First-principles data

[spin-polarised G₀W₀@r²SCAN] O'3-sodium nickelate (C2/m), start: r²SCAN: energy of the lowest unoccupied d state above the CBM (G0W0 from r2SCAN) = 0.00 eV
[r2SCAN] HoPtGe₂ (Immm): mass density = 10.99 g/cm^3, energy relative to competing phases = 10 meV/atom, DOS at E_F = 0.26 per eV per atom
[harmonic phonons (r²SCAN+U, with PBEsol+U's Born charges)] Cu3MgAs4O14 (P1), element: Cu: lowest ω_opt(Γ) (r2SCAN+U, < 0 if imaginary) = 73 1/cm, highest Γ-point phonon frequency without LO-TO splitting (r2SCAN+U) = 975 1/cm, min ω_ph(q) over cell-doubling q (r2SCAN+U, < 0 if imaginary) = 49 1/cm, largest imaginary phonon frequency (r2SCAN+U, reported as negative, 0 if none) = 0 1/cm, maximum phonon frequency ω_max calculated with r²SCAN+U = 993 1/cm, average phonon frequency (r2SCAN+U) = 399 1/cm
[r²SCAN+rVV10] AgSbSe (Pnma): G = 9 GPa, elastic modulus = 24 GPa
[r2SCAN] HgZnTeS (R3m): mass density = 6.51 g/cm^3, energy relative to competing phases = 156 meV/atom, atomization energy per atom = 2.22 eV/atom
[PBEsol, with independent particles] LiBa₂Ag₃Bi₄ (P4̄m2), gap: HSE06, wavelength: 365, period: 100, width: 30, height: 150: n_film(365 nm) = 2.31, extinction coefficient κ of the film at a wavelength of 365 nm = 2.67
[LDA] Ca₃NiSn₃ (C2/m): G = 31 GPa, elastic modulus = 78 GPa
[PBEsol, with the gap widened to HSE06's] Cd₄OS₃ (P4̄3m): high-frequency dielectric constant with the band gap corrected to the HSE06 value = 5.7, total (electronic + ionic) dielectric constant with the gap shifted to that of HSE06 = 10.5